Calculated properties

crystal, symmetry, system, functional, remark, result
LaRh3, "P63/mmc, hexagonal", r2SCAN structure, GGA-PBEsol, -, average carrier speed at the Fermi level 3.13 ×10⁵ m/s
α-cristobalite SiO2(101) with 4.9 single Si-OH groups per nm², -, "reaction O-Zr(C5H5)(NMe2)2* + H2O + H2O → O-Zr(C5H5)(NMe2)(OH)* + HNMe2 + H2O (co-reactant's ligand exchange; following O-H* + ZrCp(NMe2)3 → O-Zr(C5H5)(NMe2)2* + HNMe2; the grafted Zr is bonded to one O of the surface), 1.63 nm² cell", HSE06-D3(BJ)//r2SCAN+rVV10, not checked against measurements, "E_ads of both co-adsorbed molecules before reaction (negative if bound) -1.34 eV; E(separated products) − E(separated reactants) -0.47 eV; ΔE_rxn from the separated reactants to the separated products, at the most favourable site found -0.54 eV; ΔE_rxn from the separated reactants to the adsorbed products, prior to desorption -1.36 eV; ΔE_des for release of both gas-phase products 0.88 eV"
silicon carbodiimide nitride, "Aea2, orthorhombic", point defect B_i, DD-RSH-CAM, a lower state may be missing; this method missed its lab check, transition level (+3/+1) above Ev 2.00 eV; transition level (+3/+1) below Ec 5.46 eV; donor level (+1/0) above Ev 3.88 eV; donor level (+1/0) below Ec 3.59 eV; acceptor level (0/-1) above Ev 4.62 eV; acceptor level (0/-1) below Ec 2.85 eV
gaseous TeOF2, -, name: difluorooxotellurium, ωB97M-V//ωB97X-D3(BJ), -, electron affinity E(optimized neutral) − E(optimized anion) 2.10 eV
reaction Mo(PhEt)2(g) + 32/3 O3(g) → Mo(s) + 16 CO2(g) + 10 H2(g), -, PhEt: ethylbenzene, rev-vdW-DF2, "this method missed its lab check, putting depositions too far uphill", "ΔEel for the reaction -76.22 eV; thermodynamic driving force as ΔG of reaction at 200 °C, each gas at 1 bar -86.26 eV; thermodynamic driving force as ΔG of reaction at 300 °C, each gas at 1 bar -88.08 eV; thermodynamic driving force as ΔG of reaction at 400 °C, each gas at 1 bar -89.91 eV"
the transition state of the gas-phase silylation Pt(CH3)2(cod) + Si2H6 → Pt(SiH3)(CH3)(cod) + SiH3CH3, -, "singlet path, step 2 of 2; cod: 1,5-cyclooctadiene", ωB97X-D3(BJ), -, interatomic distance R(Pt-C) for the bond cleaved during the reaction 2.33 Å; bond order (Mayer) of the Pt–C bond broken on going from reactants to products 0.38; distance between the two Si atoms of the breaking bond 3.68 Å; Mayer bond order of the silicon–silicon bond that breaks during the reaction 0.02; d(Pt–Si) for the bond formed by the reaction 2.33 Å; Mayer bond order of the Pt–Si bond formed in the reaction 0.96
"HfO2, tetragonal, S.G. P42/nmc", -, "clamped to the polar phase's (111) plane at +1% biaxial strain, in its own lowest orientation", r²SCAN, not checked against measurements, calculated band gap 5.26 eV
aluminum in place of an ruthenium atom in amorphous Ru50Zr50, -, mean over sites, r²SCAN, not checked against measurements; a learned potential made the glass; some hops differ from the host atom's; sites were chosen for an easy hop of the host's atom, "dopant–vacancy pair binding energy, adjacent Ru vacancy, positive if attractive -0.24 eV"